Crystal; Functional; Remark; Result
rock salt-structured ScN(001)–Nb(110) interface; r²SCAN+rVV10; -; spacing 1.67 Å
Pd2B on CdS(0001); r²SCAN with HSE06 band edges; this method failed its lab check; "electron barrier 0.52 eV; hole barrier 1.64 eV"
K3As(10-10) (P63/mmc) on an InGaAs2(100) (P-4m2) [zincblende (110)] substrate; r²SCAN+rVV10; -; "work of separation 0.69 J/m²; shortest distance across 2.40 Å; interface dipole -2.50 eV"
NiS(11-20) (R3m)/CrN(100) (Fm-3m) stack; r²SCAN+rVV10 with HSE06 band edges; this method failed a lab check: a barrier's change between two metals on one substrate; "electron barrier 0.68 eV; hole barrier 0.94 eV"